DFT results

The reaction O-H* + HfCl4 → O-HfCl3* + HCl on amorphous InGaZnO4 with 6.9 OH/nm² (A = 1.16 nm² per cell) was studied in HSE06-D3(BJ)//r2SCAN+rVV10 (remark: not checked against measurements; one patch of a glass that a learned potential made; the slab has a lower form), where its reaction energy from the separated reactants to the adsorbed products equals -2.01 eV, its E(separated products) − E(separated reactants) equals -1.51 eV and its by-product desorption energy equals 0.50 eV.

adsorbed CH2C(C)O on Mo(110) was studied in RPBE//rev-vdW-DF2 (remark: the same calculation in rev-vdW-DF2 missed its lab check), where its formation energy (gas-phase references: CH4, H2O, H2) equals 3.50 eV.

Within HSE06, vanadium at the Si position in α-quartz silicon(IV) oxide (charge -1, spin 1, about C2 symmetry, nucleus: Si with 4 O at 1.58 to 1.63 Å, 3.16 Å from the atom with the most spin, mean of 2 alike, the lower in isotropic coupling's size of 2 such) (remark: the isotropic part lacks core polarization) is found to have an A_iso(²⁹Si) of -5.74 MHz and a ²⁹Si anisotropic HFCC A_aniso (A∥ = A_iso + 2A_aniso) of -0.74 MHz.

Within RPBE//rev-vdW-DF2, the reaction Al(N(CH3)2)Cl2* → AlCl2* + N(CH3)2* on Al-terminated Al3Ta(110) is found to have an Ea from the adsorbed reactant of 1.07 eV and a TS energy vs. gas-phase reactant of -0.45 eV.

Within PBEsol on HSE06 geometries, a substitutional S dopant paired with the O interstitial in c-elemental silicon (charge +1, spin 1/2, about C1 symmetry, nucleus: Si with 4 Si at 2.35 to 2.36 Å, 3.64 Å from the atom with the most spin) is found to have an atomic spin population (Voronoi partitioning) of 0.027 electrons.

Heusler Rh2CuSn [Fm-3m] was studied in RPBE (remark: not checked against measurements), where its ballistic conductance per unit area across the (001) plane equals 0.559 ×10¹⁵ S/m², its ballistic conductance per unit area across the (110) plane equals 0.510 ×10¹⁵ S/m², its ballistic conductance per unit area across the (111) plane equals 0.529 ×10¹⁵ S/m² and its ballistic conductance per area, mean over all planes equals 0.530 ×10¹⁵ S/m².

The reaction [C5H7O2]* + TiCl4 → Cl* + [C5H7O2]TiCl3 at a full inhibitor layer of acetylacetone (enol) (bound by Hacac + NH2* → C5H7O2* + NH3; 3.4 per nm²) on amorphous Si3N4 with surface densities of 4.3 NH2 and 4.3 NH per nm² (in-plane cell area 1.16 nm², pressure of the gas 10 Pa) was studied in transition-state theory on optB88-vdW//r2SCAN+rVV10 (remark: not checked against measurements; a higher saddle may lie on the way; its edge-sharing tetrahedra may be unusually reactive; one patch of a glass that a learned potential made; the slab has a lower form; with estimated vibrations), where its Arrhenius activation energy for reaction from the adsorbed state (250 °C) equals 3.43 eV, its log10 k_fwd (k_fwd in s⁻¹, adsorbed reactant) at 250 °C equals -19.9, its log10 of the back-reaction rate constant in s⁻¹ at 250 °C equals -22.1 and its log10 of the reaction probability per impingement at T = 250 °C equals -27.5.

Within transition-state theory on HSE06-D3(BJ)//r2SCAN+rVV10, the reaction Hf(NMe2)4 → HfC8H24N4(H)* (in which the surface's O-H bond parts, with what it took from the surface in brackets; Hf(NMe2)4 = tetrakis(dimethylamido)hafnium) at a full inhibitor layer of (dimethylamino)trimethylsilane (bound by SiMe3(NMe2) + H* → SiC3H9* + C2H7N; 2.5 per nm²) on amorphous HfO2 with 6.7 OH/nm² (in-plane cell area 1.19 nm², pressure of the gas 10 Pa) (remark: not checked against measurements; a product has no bond to the surface, and might desorb; one patch of a glass that a learned potential made; the product can fall back, so it assumes a further step that takes 1 s; with estimated vibrations) is found to have a log10 of the site-normalised net rate (s⁻¹) at 150 °C, parallel reactions not considered of -13.1, a log10 of the site-normalised net rate (s⁻¹) at 250 °C, parallel reactions not considered of -14.6 and a log10 of the site-normalised net rate (s⁻¹) at 350 °C, parallel reactions not considered of -15.6.

Within BEEF-vdW + harmonic transition-state theory on rescaled rev-vdW-DF2 geometries and vibrations, hydrogen ingress at the (111) face of palladium (H at 1.7 at./nm², from its strongest binding site up to 2.15 Å under the surface to its strongest 2.15 to 4.3 Å under it, uncorrected for tunneling) is found to have a log₁₀ rate constant (s⁻¹) at 200 °C of 9.8, a log₁₀ rate constant (s⁻¹) at 300 °C of 10.4 and a log₁₀ rate constant (s⁻¹) at 400 °C of 10.8.

The N interstitial in alpha-aluminum(III) oxide [R-3c, rhombohedral] (charge 0, C1 symmetry, local vibrational mode: the only one found about its light atoms, mainly a stretch of O-N) was studied in r²SCAN, where its mode kinetic energy fraction on the defect N equals 0.50, its fraction of the mode's kinetic energy on one O atom 1.33 Å from the defect N atom equals 0.49 and its tilt of the defect N atom's oscillation direction away from the c-axis equals 73 °.

the gas-phase oxidative addition Mo(CH2CHCH2)Cp(CO) + CH3CH2I → Mo(CH2CHCH2)(C2H5)CpI(CO) was studied in ωB97M-V//ωB97X-D3(BJ) (remark: this method missed its lab check on activation energies; backside and radical paths weren't searched), where its enthalpy of activation at 298 K (singlet pathway, from separated reactants) equals 70.4 kJ/mol.

the reaction Rh(CH2CHCHCH2)Cp(g) + 1/2 CH3OH(g) → Rh(s) + CH2CHCHCH2(g) + 1/2 HCHO(g) + 5/2 C2H2(g) + 1/2 H2(g) was studied in CCSD(T) with measured sublimation enthalpies, where its reaction enthalpy at 298 K equals 5.01 eV.

the loss of one H atom from adsorbed CH2OH to the Ru(10-15) surface, leaving CHOH* and H* was studied in harmonic transition-state theory on r2SCAN+rVV10//rev-vdW-DF2 (remark: the same calculation in rev-vdW-DF2 missed its lab check on barriers), where its decadic logarithm of the forward rate coefficient in s⁻¹ at 200 °C equals 9.3, its decadic logarithm of the forward rate coefficient in s⁻¹ at 300 °C equals 10.1, its decadic logarithm of the forward rate coefficient in s⁻¹ at 400 °C equals 10.6 and its log10 kb (s⁻¹ per site, unit coverages) at 300 °C equals 7.0.

Within optB88-vdW//rev-vdW-DF2, the reaction CH3C(O)O* + O* → CH2C(O)O* + OH* on Cu(111) (remark: the same calculation in rev-vdW-DF2 missed its lab check; no saddle was found on the path) is found to have a top of the proposed energy profile, referenced to the individually adsorbed reactants of 1.07 eV.

Within r²SCAN, iron on the indium site at the (10-10) inversion domain boundary (IDB*) in indium mononitride (InN) [P63mc, hexagonal] (net charge 0 e) is found to have a local magnetic moment on Fe in the site adjacent to the fault plane of 3.90 Bohr magnetons and a m_Fe away from the fault (bulk-like site) of 3.91 Bohr magnetons.

the gas-phase reaction MoCl6 + NH3 → MoCl5(NH2) + HCl was studied in CCSD(T)//PBE0-D3(BJ) (remark: not checked against measurements), where its enthalpy change of the reaction at 298 K equals -25.1 kJ/mol.